Calculated properties

gaseous BHMe, name: hydrido(methyl)boron by G0W0@ωB97X-D3(BJ)//ωB97X-D3(BJ) (remark: not checked against measurements) => ionisation energy of occupied level 7, counted from the highest, degenerate levels grouped 16.7 eV, ionisation energy of occupied level 8, counted from the highest, degenerate levels grouped 23.2 eV
gaseous YH(NMe2)2, name: bis(dimethylamido)hydridoyttrium by G0W0@ωB97X-D3(BJ)//ωB97X-D3(BJ) (remark: not checked against measurements) => ionisation energy of occupied level 7, counted from the highest, degenerate levels grouped 14.9 eV, ionisation energy of occupied level 8, counted from the highest, degenerate levels grouped 15.2 eV, ionisation energy of occupied level 9, counted from the highest, degenerate levels grouped 15.6 eV, ionisation energy of occupied level 10, counted from the highest, degenerate levels grouped 19.6 eV, ionisation energy of occupied level 11, counted from the highest, degenerate levels grouped 22.7 eV, ionisation energy of occupied level 12, counted from the highest, degenerate levels grouped 26.7 eV
gaseous PtCl2(cod), name: dichloro(1,5-cyclooctadiene)platinum by G0W0@ωB97X-D3(BJ)//ωB97X-D3(BJ) (remark: not checked against measurements) => ionisation energy of occupied level 7, counted from the highest, degenerate levels grouped 11.5 eV, ionisation energy of occupied level 8, counted from the highest, degenerate levels grouped 12.0 eV, ionisation energy of occupied level 9, counted from the highest, degenerate levels grouped 12.2 eV, ionisation energy of occupied level 10, counted from the highest, degenerate levels grouped 12.4 eV, ionisation energy of occupied level 11, counted from the highest, degenerate levels grouped 12.7 eV, ionisation energy of occupied level 12, counted from the highest, degenerate levels grouped 12.8 eV
gaseous S(OH)2, name: dihydroxosulfur by G0W0@ωB97X-D3(BJ)//ωB97X-D3(BJ) => ionisation energy of occupied level 7, counted from the highest, degenerate levels grouped 19.0 eV
gaseous SiH2(OEt)2, name: diethoxysilane by G0W0@ωB97X-D3(BJ)//ωB97X-D3(BJ) => ionisation energy of occupied level 7, counted from the highest, degenerate levels grouped 13.8 eV, ionisation energy of occupied level 8, counted from the highest, degenerate levels grouped 14.5 eV, ionisation energy of occupied level 9, counted from the highest, degenerate levels grouped 14.9 eV, ionisation energy of occupied level 10, counted from the highest, degenerate levels grouped 15.1 eV, ionisation energy of occupied level 11, counted from the highest, degenerate levels grouped 16.1 eV, ionisation energy of occupied level 12, counted from the highest, degenerate levels grouped 16.6 eV
gaseous NiF2, name: nickel difluoride by G0W0@ωB97X-D3(BJ)//ωB97X-D3(BJ) (remark: not checked against measurements) => ionisation energy of occupied level 7, counted from the highest, degenerate levels grouped 15.1 eV, ionisation energy of occupied level 8, counted from the highest, degenerate levels grouped 15.4 eV, ionisation energy of occupied level 9, counted from the highest, degenerate levels grouped 15.5 eV, ionisation energy of occupied level 10, counted from the highest, degenerate levels grouped 17.4 eV, ionisation energy of occupied level 11, counted from the highest, degenerate levels grouped 17.4 eV, ionisation energy of occupied level 12, counted from the highest, degenerate levels grouped 18.0 eV
gaseous BMe3(NH3), name: amminetrimethylboron by G0W0@ωB97X-D3(BJ)//ωB97X-D3(BJ) => ionisation energy of occupied level 7, counted from the highest, degenerate levels grouped 16.3 eV, ionisation energy of occupied level 8, counted from the highest, degenerate levels grouped 18.5 eV
gaseous TaCl2I, name: dichloroiodotantalum by G0W0@ωB97X-D3(BJ)//ωB97X-D3(BJ) (remark: not checked against measurements; a ground state's spin is unsure) => ionisation energy of occupied level 7, counted from the highest, degenerate levels grouped 12.9 eV, ionisation energy of occupied level 8, counted from the highest, degenerate levels grouped 13.5 eV, ionisation energy of occupied level 9, counted from the highest, degenerate levels grouped 14.4 eV, ionisation energy of occupied level 10, counted from the highest, degenerate levels grouped 20.9 eV, ionisation energy of occupied level 11, counted from the highest, degenerate levels grouped 25.2 eV
gaseous TiBr3, name: titanium tribromide by G0W0@ωB97X-D3(BJ)//ωB97X-D3(BJ) (remark: not checked against measurements) => ionisation energy of occupied level 7, counted from the highest, degenerate levels grouped 13.0 eV, ionisation energy of occupied level 8, counted from the highest, degenerate levels grouped 24.1 eV
gaseous Ta(NtBu)(OH), name: (tert-butylimido)(hydroxo)tantalum by G0W0@ωB97X-D3(BJ)//ωB97X-D3(BJ) (remark: not checked against measurements; spin-contaminated) => ionisation energy of occupied level 7, counted from the highest, degenerate levels grouped 13.1 eV, ionisation energy of occupied level 8, counted from the highest, degenerate levels grouped 13.9 eV, ionisation energy of occupied level 9, counted from the highest, degenerate levels grouped 15.2 eV, ionisation energy of occupied level 10, counted from the highest, degenerate levels grouped 15.4 eV, ionisation energy of occupied level 11, counted from the highest, degenerate levels grouped 17.3 eV, ionisation energy of occupied level 12, counted from the highest, degenerate levels grouped 17.7 eV
gaseous W(CO)5(N2), name: pentacarbonyl(dinitrogen)tungsten by G0W0@ωB97X-D3(BJ)//ωB97X-D3(BJ) (remark: not checked against measurements) => ionisation energy of occupied level 7, counted from the highest, degenerate levels grouped 15.8 eV, ionisation energy of occupied level 8, counted from the highest, degenerate levels grouped 16.0 eV, ionisation energy of occupied level 9, counted from the highest, degenerate levels grouped 16.2 eV, ionisation energy of occupied level 10, counted from the highest, degenerate levels grouped 16.7 eV, ionisation energy of occupied level 11, counted from the highest, degenerate levels grouped 17.0 eV, ionisation energy of occupied level 12, counted from the highest, degenerate levels grouped 18.4 eV
gaseous NbCl5(PH3), name: pentachloro(phosphine)niobium by G0W0@ωB97X-D3(BJ)//ωB97X-D3(BJ) (remark: not checked against measurements) => ionisation energy of occupied level 7, counted from the highest, degenerate levels grouped 14.0 eV, ionisation energy of occupied level 8, counted from the highest, degenerate levels grouped 14.0 eV, ionisation energy of occupied level 9, counted from the highest, degenerate levels grouped 14.3 eV, ionisation energy of occupied level 10, counted from the highest, degenerate levels grouped 15.4 eV, ionisation energy of occupied level 11, counted from the highest, degenerate levels grouped 22.4 eV, ionisation energy of occupied level 12, counted from the highest, degenerate levels grouped 24.6 eV